[HISS+SOC] V₃Ir (space group Fm3̄m, No. 225), (110)-oriented surface, film 6.3 angstroms in thickness (remark: doubtful: it includes the strain energy of another functional's geometry): specific surface energy = 3.31 J/m²
[HSE06] La₂PdZn (space group P2₁/m, No. 11), (110)-oriented surface, film 10.6 angstroms in thickness (remark: doubtful: it includes the strain energy of another functional's geometry): specific surface energy = 1.00 J/m²
[PBEsol] Gd2BiO2 (space group I4/mmm), (100) surface, 7.7 Å film: specific surface energy = 1.00 J/m²
[MACE-MPA-0 (machine-learned potential)] CrB-type YGe, (100)-oriented surface, film 4.2 angstroms in thickness: specific surface energy = 1.35 J/m²
[PBEsol] SrAu₂Al₂ (space group P4/nmm, No. 129), (100)-oriented surface, film 4.4 angstroms in thickness: specific surface energy = 0.98 J/m²
[PBEsol] Nb₃MoCN₂ (space group Immm, No. 71), (100)-oriented surface, film 8.7 angstroms in thickness: specific surface energy = 1.89 J/m²
[HSE06] CdGa2HfO6 (space group P-3m1), (11-20) surface, 6.8 Å film: specific surface energy = 0.82 J/m²
[PBEsol] RuRh₄Al₅ (space group P4/mmm, No. 123), (110)-oriented surface, film 6.3 angstroms in thickness: specific surface energy = 2.30 J/m²